First-principles data

Calculations on the aqueous [CuF(H2O)5]²⁺ ion (octahedral, triplet) with ωB97M-V/SMD//B3LYP-D4 with no outer waters yield a q_IAO(Cu) of 1.81 e, a net charge on the F ligand from IAO population analysis of -0.66 e, a mean IAO fragment charge per aquo ligand of 0.17 e, a maximum hydrogen IAO charge of 0.455 e and a spin population ρ_s(Cu) of 1.13.